Calculated properties

compound & symmetry & observed & functional & remark & energy of formation [eV per atom] \\
\hline
MgPt$_{4}$Ag & F$\bar{4}$3m & - & r²SCAN & - & -0.3 \\
Hf$_{3}$VS$_{2}$Se$_{6}$ & P3m1 & - & SOGGA11 & doubtful: it includes the strain energy of another functional's geometry & -1.2 \\
Co$_{3}$Rh$_{5}$ & P4/mmm & - & MACE-MPA-0 (machine-learned potential) & - & 0.1 \\
YPdP & P$\bar{6}$m2 & - & r²SCAN & - & -1.4 \\
ScGa2 & P6/mmm & - & revTPSS & - & -0.7 \\
Ti2TaSiGe5 & C2 & - & HSE & - & -0.4 \\
YSc$_{2}$Te$_{3}$ & P$\bar{3}$m1 & - & SCAN+rVV10 & doubtful: it includes the strain energy of another functional's geometry & -1.3 \\
calcium dicarbide (CaC$_{2}$) & P4$_{2}$/mnm & CaC2 (C11, I4/mmm): formation enthalpy = -59.8 kJ/mol (298 K) & HSE & doubtful: it includes the strain energy of another functional's geometry & 0.0 \\
LaAu$_{2}$ZnSb & P4/nmm & - & GGA-PBEsol & - & -0.6 \\
CaMg$_{2}$Ir & Cmcm & - & SevenNet-l3i5 (machine-learned potential) & - & -0.4 \\
CaRu$_{2}$BPb$_{2}$ & P4/mmm & - & LDA & doubtful: it includes the strain energy of another functional's geometry & -0.1 \\
Cs4HClBr2 & P2/m & - & r²SCAN-L & - & -1.6 \\